DFT results

Task: estimate the r2SCAN+rVV10 result for SrCo₂N₂ (100) (I4/mcm) (6.0-Å-thick slab).
Answer: surface energy γ 2.13 J m-2

Q: What does r2SCAN+D3(BJ)-ATM give for alpha-RhBi₂ (001) (12.3-Å-thick slab)?
A: The theoretical bandgap is 0.00 eV.
Measurements on bulk RhBi2 (phase not stated) find a band gap of 0 eV (a metal, no gap).

Q: What does PBEsol give for K3RbCd2Cl4Br4 (Amm2)?
A: The theoretical bandgap is 2.83 eV.

Q: What does rVV10 give for a nanosheet of Ni₂TeSe₃ (R3̄m) (1-layer)?
A: The cleavage energy is 0.55 J m-2.

Task: estimate the PET-OMAD-S (machine-learned potential) result for Pb₄Ge₂TeSe₅ (C2/m).
Answer: mean atomic volume 26.8 A^3/atom

Task: estimate the PET-OMAD-S (machine-learned potential) result for the neutral Sn_Rh defect (site 2 of 3) in Sr₂Rh₄Sn₃Bi (P4̄m2) (30-atom cell, μi = μi(pure element)).
Answer: defect formation enthalpy ΔHf 1.28 eV

Q: What does HSE06 give for the neutral Hfᵢ defect in MgScHfFe (P4mm) (periodic cell with 32 atoms) (remark: doubtful: a label or description may not fit the structure that was computed)?
A: The density of states within about 0.4 eV of the Fermi energy is 0.503 states/eV per atom.

Q: What does HSE06 give for MnPd₄Al₅ (110) (P4/mmm) (6.4-Å-thick slab)?
A: The work function φ is 4.69 eV.

Q: What does EAM (force field) give for ZrTa5Mo6 (Immm) (remark: without LO-TO splitting)?
A: The highest phonon wavenumber at q = 0 (without LO–TO splitting) is 236 cm-1.

Q: What does LDA give for Ti₄FeNi (010) (Cmmm) (14.3-Å-thick slab) (remark: doubtful: it includes the strain energy of another functional's geometry)?
A: The surface energy γ is 2.58 J m-2.

Q: What does r2SCAN+SOC give for Mo substituting for Rh in TiRh3 (Pm-3m) (1 in 24)?
A: The density of states within about 0.4 eV of the Fermi energy is 0.784 states/eV per atom.

Q: What does r2SCAN give for AgNbO3 (Pm-3m)?
A: The theoretical bandgap is 1.81 eV.
When AgNbO3 (phase not stated) is measured, the band gap is 2.9 eV.

Task: estimate the r2SCAN result for MnOF₂ (010) (P2₁/c) (9.8-Å-thick slab).
Answer: conduction band minimum below the vacuum level 6.00 eV

Task: estimate the PBEsol result for Co₂GaAl (110) (Fm3̄m) (10.0-Å-thick slab).
Answer: density of states within about 0.2 eV of the Fermi energy 0.630 states/eV per atom

Q: What does r2SCAN give for BaSb (P1̄)?
A: The density of states within about 0.4 eV of the Fermi energy is 0.231 states/eV per atom.

Q: What does r2SCAN give for Fe₄Co (101̄0) (P3̄m1) (4.2-Å-thick slab) (remark: doubtful)?
A: The surface energy γ is 0.69 J m-2.